clean Pt(111) single-crystal surface, ordered monolayer of the phosphonic acid C12H27O3P (R-PO(OH)2 → RPO3* + H2, R = dodecyl), Γ = 3.75 molecules nm⁻², 1/cell by BEEF-vdW on rev-vdW-DF2 geometries (remark: this kind of calculation missed its lab check; such changes were mostly too negative) → work function difference (coated minus uncoated) -1.20 eV
bare Ag(111), ordered monolayer of the phosphonic acid C7H9O3P (R-PO(OH)2 → RPO3H* + ½ H2, R = benzyl), 3.47 molecules per nm², 1 per cell by BEEF-vdW on rev-vdW-DF2 geometries (remark: this kind of calculation missed its lab check; such changes were mostly too negative) → work function difference (coated minus uncoated) -0.35 eV